Calculated properties

When the 8-formula-unit perovskite SrZrO3 cell containing 1 Al and 1 Nb in place of Zr atoms (lowest-energy arrangement found, stress-free relaxation, SG P-1, pseudocubic axes chosen so a ≤ b ≤ c, single domain at 0 K with strain fixed) is calculated with r²SCAN+rVV10 with PBEsol's Born charges and ε∞ (remark: this method missed its lab check), the mean static permittivity is 47.4, the static permittivity along a is 43.0, the static permittivity along b is 47.7 and the static permittivity along c is 51.5.
When the O interstitial near the SiO2/4H-SiC(11-20) interface (1.7 Å into the amorphous SiO2 from interface 1, bonded to 1 O + 1 Si at charge 0, bonded to 2 Si at charge -2, Fermi level at the VBM of 4H-SiC, against O2 molecules) is calculated with r²SCAN (remark: one site in one model; not checked against measurements), the formation energy (charge 0) is 0.60 eV.
When one HCl molecule on free-standing graphene with a 16-atom hole (four rings, fused as in pyrene) whose 10 rim atoms are replaced by O is calculated with RPBE-D3(0) on r²SCAN+rVV10 geometries (remark: r2SCAN+rVV10 missed its lab check on the few such cases measured), the adsorption energy (in its physisorption well, negative if bound) is -0.184 eV.
We ran DD-PBE0 on HSE06 geometries on S on N's site next to Si on Al's site in wurtzite AlN (P63mc) (charge +1, spin 1/2, about Cs symmetry, nucleus: Al with 4 N at 1.89 to 1.93 Å, 3.28 Å from the atom with the most spin) and found that its net spin on the atom (in its Voronoi cell) is 0.017 electrons.
When CO2 adsorbed on the clean m-HfO2(001) surface (non-dissociative adsorption, θ = 0.95 nm⁻²) is calculated with RPBE-D3//r²SCAN+rVV10 (remark: the surface is metastable, as it has a lower form), the adsorption energy (negative if bound) is -1.24 eV.
We ran r²SCAN on AlAs (aluminum arsenide) (F-43m) (tensile axis ∥ [211], all other σij = 0) and found that its distance between the Al-As neighbours that the load stretches most (at 0% tensile strain) is 2.457 Å, its distance between the Al-As neighbours that the load stretches most (at 1% tensile strain) is 2.468 Å, its distance between the Al-As neighbours that the load stretches most (at 2.5% tensile strain) is 2.485 Å, its distance between the Al-As neighbours that the load stretches most (at 5% tensile strain) is 2.517 Å, its distance between the Al-As neighbours that the load stretches most (at 7.5% tensile strain) is 2.553 Å and its distance between the Al-As neighbours that the load stretches most (at 10% tensile strain) is 2.595 Å.
When an individual nickel atom adsorbed on the (0001) surface of ruthenium under an equibiaxial compressive strain of 1.5% is calculated with GGA-PBEsol (remark: not checked against measurements), the hopping diffusion barrier in the easiest direction is 0.233 eV.
When Al_In-Ga_In in c-indium(III) oxide (charge +1, spin 1/2, on the In site with 6 O at a mean 2.18 Å and the In site with 6 O at a mean 2.19 Å, about C1 symmetry, nucleus: Al with 6 O at 1.91 to 2.05 Å, part of the defect, 1.96 Å from the atom with the most spin) is calculated with HSE (remark: the isotropic part lacks core polarization), the principal ²⁷Al hyperfine value (smallest in size) is -19.8 MHz, the principal ²⁷Al hyperfine value (middle in size) is -22.6 MHz and the principal ²⁷Al hyperfine value (largest in size) is -23.1 MHz.
When the ligand transfer F* + B(CH3)3 → CH3* + BF(CH3)2, which hands CH3 to a top Al atom (originally bonded to 5 F) on α-AlF3(01-12), 5c site (1.92 nm² surface cell) is calculated with r²SCAN+rVV10, the C-Al distance at the transition state (a bond that the reaction forms) is 2.03 Å, the B-F distance at the transition state (a bond that the reaction forms) is 1.60 Å, the B-C distance at the transition state (a bond that the reaction breaks) is 2.06 Å and the lower bound on the transition state's imaginary frequency is 169 cm-1.
When a Ga atom (bonded to 4 O; 3.59 Å from the defect) (the higher in coupling of 2 such) at an O vacancy holding one H (charge +1; as H on metal; the missing O was bonded to 3 Ga; nearest metals Ga at 1.9 Å, Ga at 2.1 Å, Ga at 2.4 Å, Ga at 3.4 Å and Ga at 3.6 Å) in non-crystalline In-Ga oxide of metal composition In:Ga = 1:5 is calculated with LAK on r²SCAN geometries (remark: such values missed their lab check; a learned potential made the glass; includes a lasting rearrangement of the glass), the quadrupole coupling C_Q of ⁷¹Ga is 24.0 MHz.
When Ir at the coincidence interface of Mo(110) with Al-terminated α-Al2O3(0001) (most stable site, one solute atom per 0.77 nm², matched at 11:4 surface cells, rotated by 7.1°, Al2O3 strained by 2.4% and -3.9%) is calculated with r²SCAN (remark: an idealized interface, with no sites tried inside the Al2O3), the shortest Ir-Mo distance from the solute is 2.68 Å, the shortest Ir-Al distance from the solute is 2.74 Å, the shortest Ir-O distance from the solute is 3.62 Å, the Bader charge of the Ir solute is -1.73 e and the Voronoi volume of the Ir solute is 17.2 Å³.
When an O atom (bonded to 1 Ga and 3 Zn at 1.86 to 2.04 Å) in amorphous InGaZnO_x (In/Ga/Zn molar ratio 1/3/6) (melt-quench model no. 5, without defects) is calculated with r²SCAN with semicore states (remark: such values missed their lab check; a learned potential made the glass), the quadrupole coupling C_Q of ¹⁷O is -1.19 MHz.
When polar orthorhombic ZrO2 (space group Pca2_1) with 3.12% of the cations replaced by Zn and 3.12% by Mo (zero stress, one Zr30ZnMoO64 SQS supercell, coherent switching path through the t-phase) is calculated with GGA-PBEsol (remark: the same calculation in r2SCAN+rVV10 missed its lab check; real films switch at far lower fields), the intrinsic coercive field from the path's steepest slope (forward) is 7.0 MV/cm and the intrinsic coercive field from the path's steepest slope (backward) is 7.1 MV/cm.
When Ca on Y's site next to Hf on Y's site in cubic Y2O3 (Ia-3) (charge 0, on the Y site with 6 O at 2.25 to 2.33 Å and the Y site with 6 O at 2.28 Å, atom: O with 1 Hf at 2.05 Å, 2 Y at 2.28 to 2.37 Å and 1 Ca at 2.46 Å, 2.1 Å from the defect) is calculated with r²SCAN, the Bader charge of O (ground state) is -1.42 e and the change in the Bader charge of O (from the perfect crystal) is 0.05 e.
When the Li_Mg defect in MgO (magnesia) (charge +1, spin 1, about Cs symmetry, nucleus: O with 5 Mg at 2.07 to 2.15 Å and 1 Li at 2.15 Å, 2.94 Å from the atom with the most spin) is calculated with r²SCAN on HSE06 geometries (remark: HSE06, which gave the structure, may spread the hole too far), the quadrupole coupling eQVzz/h of ¹⁷O is -2.30 MHz and the net spin on the atom (in its Voronoi cell) is 0.169 electrons.
We ran r²SCAN on Mn solute at the CSL-matched Mo(110)‖Ru(0001) interface (areal solute density 1/1.05 nm⁻², commensurate 15:16 surface cells, θ = 24.7°, ε(Ru) = 3%, 0.9%) (remark: this method missed its lab check; an idealized interface, with no sites tried inside the Ru) and found that its Rice-Wang change in the work of separation per solute atom (negative if embrittling) (solute on the Mo fracture surface) is -0.34 eV and its change in the work of separation per area (solute on the Mo fracture surface) is -0.05 J/m².
When Rh(CH3)(PF3)2* → Rh(PF3)2* + CH3* on Rh(100) is calculated with RPBE//rev-vdW-DF2 (remark: a bond is so stretched that an adsorbate may be little more than its pieces; the barrier may be far too high, as the path may not begin at the reactant's lowest pose), the activation barrier from the adsorbed reactant is 0.32 eV.
When Sn-doped γ-InSe (space group R3m), 6.25% Sn on the In sublattice, 1.1×10²¹ cm⁻³ (bulk layered crystal, periodic neutral dopants, site beside 3 Se and 1 In (upper half of its layer, along z), undoped r2SCAN+rVV10 lattice, site symmetry 3m, no SOC) is calculated with TASK on r²SCAN+rVV10 geometries (remark: not checked against measurements; another form is close in energy, and other methods may prefer it; its carriers are neither clearly free nor bound), the shift of the valence band edge on doping (aligned at the host's cores) is -0.043 eV, the spectral weight kept by the valence band edge is 98 %, the share of the valence band edge on Sn is 1.3 % and the spin splitting of the valence band edge (minority minus majority) is 0.014 eV.
When P on Si's site next to a vacancy of O in HfSiO4 (I41/amd) (charge -3) is calculated with r²SCAN, the Bader charge of O (mean over 2 atoms 3.2 Å from the defect's centre) is -1.48 e, the Bader charge of O (one atom 3.3 Å from the defect's centre) is -1.49 e, the Bader charge of Si (one atom 3.3 Å from the defect's centre) is 3.18 e, the Bader charge of O (mean over 3 atoms 3.4 Å from the defect's centre) is -1.50 e, the Bader charge of Si (one atom 3.4 Å from the defect's centre) is 3.18 e and the Bader charge of O (one atom 3.8 Å from the defect's centre) is -1.50 e.
We ran r²SCAN+rVV10 on a free-standing (110) film of 10 cation layers cut from zinc blende (F-43m) GaN (indexed on a 4.5 × 4.5 × 4.5 Å cell, 2×2 cell, with 3 HF taken up on each face per 57 Å² cell) (remark: the same calculation in HSE06 missed its lab check; sensitive to the arrangement of H; the k-mesh can miss a band edge) and found that its ionisation energy (from the bulk band edge, mean of both faces) is 7.45 eV.
When the recoil ejection of O from the surface of (001) surface of monoclinic ZrO2, bare and reconstructed (O recoil perpendicular to and away from the surface, outermost site, 2 O–Zr surface bonds, cell area 1.07 nm², 0 K) is calculated with r²SCAN (remark: not checked against measurements), the frozen-atom removal energy (to take neutral O far away with every atom frozen) is 9.36 eV.
We ran rev-vdW-DF2//r²SCAN+rVV10 on the ligand transfer F* + In(CH3)3 → CH3* + InF(CH3)2, which hands CH3 to a top Zr atom (originally bonded to 6 F) on beta-ZrF4 (-111) (1.80 nm² surface cell) (remark: r2SCAN+rVV10 missed its lab check on barriers; a higher saddle may lie on the way; a ligand has nearly transferred in the adsorbed state; a lower path may exist; the barrier may be largely the molecule's release from another site; the saddle may be that of another motion) and found that its activation barrier (from the adsorbed state) is 0.53 eV.
When the surface reaction Ta(NH2)I5(a) → Ta(NH)I5(a) + H(a) on the N termination of ε-TaN(10-11) is calculated with rev-vdW-DF2 (remark: this method missed its lab check; only an estimate, as no saddle converged), the activation barrier from the adsorbed reactant is 0.31 eV.
When gaseous IrH2F2 (name: difluorodihydridoiridium) is calculated with binary-encounter-Bethe (BEB) theory on G0W0 levels//ωB97X-D3(BJ) (remark: not checked against measurements), the electron-impact ionization rate coefficient (Maxwellian electrons, kT = 2 eV) is 1.3e-16 m³/s, the electron-impact ionization rate coefficient (Maxwellian electrons, kT = 3 eV) is 1.3e-15 m³/s, the electron-impact ionization rate coefficient (Maxwellian electrons, kT = 5 eV) is 9.5e-15 m³/s and the electron-impact ionization rate coefficient (Maxwellian electrons, kT = 10 eV) is 5.5e-14 m³/s.